Computed values

Q: What does r2SCAN give for Sb substituting for Se (Sb_{Se}) (next to 2 Mo and 1 W) in a sheet of MoSe4W (1 in 24)?
A: The ΔE_sub is 2.23 eV.

Q: What does PET-OMat-S (machine-learned potential) give for Fe substituting for Re (Fe_{Re}) in BRe2 (space group I4/mcm) (1 in 16)?
A: The ΔE_sub is -0.06 eV.

Q: What does PBEsol give for In substituting for Al (In_{Al}) (11-fold site) in Al3Pt2 (space group P-3m1) (1 in 18)?
A: The ΔE_sub is 1.04 eV.

Task: estimate the r2SCAN result for W substituting for Nb in Ta2NbC3 (space group P-3m1) (1 in 4).
Answer: ΔE_sub 1.84 eV

Q: What does PBEsol give for Re substituting for Ta in Li2TaNbO6 (space group R3) (1 in 4) (remark: doubtful)?
A: The ΔE_sub is 5.79 eV.

Task: estimate the PBEsol result for Si substituting for B (Si_{B}) in BLi3S3 (space group Pnma) (1 in 4).
Answer: ΔE_sub 0.62 eV

Q: What does PET-OMAD-S+D3(BJ) (machine-learned potential) give for Al substituting for Zn (Al_{Zn}) in CdSSeZn (space group R3m) (1 in 7)?
A: The ΔE_sub is -0.03 eV.

Q: What does PBE+D3 give for Bi substituting for Mg (Bi_{Mg}) in CdMgO3Zn (space group P3m1) (under -1% of biaxial strain in the (0001) plane, 1 in 4) (remark: doubtful: it includes the strain energy of another functional's geometry)?
A: The ΔE_sub is 5.99 eV.

Task: estimate the PBE result for a substitutional Br impurity (Br_{S}) in S (space group P3_121) (1 in 27).
Answer: ΔE_sub 0.59 eV

Task: estimate the r2SCAN+D4+SOC result for Ga substituting for Cd in CdHg2ZnTe4 (space group I-4) (1 in 4) (remark: doubtful: it includes the strain energy of another functional's geometry).
Answer: ΔE_sub 1.04 eV

Q: What does PET-OMat-S (machine-learned potential) give for Cd substituting for Cr in CuAlCr4S8 (space group I-4m2) (1 in 8)?
A: The ΔE_sub is 1.58 eV.

Task: estimate the PBE result for Sb substituting for Si (Sb_{Si}) in GeSi (space group P3m1) (1 in 18) (remark: doubtful).
Answer: ΔE_sub 0.76 eV

Q: What does PBEsol give for In substituting for Cd in CdSnSb2 (space group R3m) (1 in 7)?
A: The ΔE_sub is -0.18 eV.

Q: What does PBE+D3(BJ) give for Cl substituting for S (Cl_{S}) in Janus SSeSn (1 in 9)?
A: The ΔE_sub is -0.41 eV.

Q: What does PBEsol give for P substituting for C in NbMoCN (space group P3m1) (1 in 9)?
A: The ΔE_sub is 0.27 eV.

Task: estimate the PBEsol result for Pb substituting for Bi (Pb_{Bi}) in Au4BiSn (space group R3) (1 in 4) (remark: doubtful: it includes the strain energy of another functional's geometry).
Answer: ΔE_sub 0.00 eV